## V_As+2F defect near the interface of Al2O3 on GaAs(001) with an Ga-terminated surface, 1.7 Å deep in GaAs, from interface 1 at its cation-terminated top (001) face bordering Al2O3
HSE06 results
remark: one site in one model; this method missed its lab check
Et − Ev (+1/-1), GaAs: 0.81 eV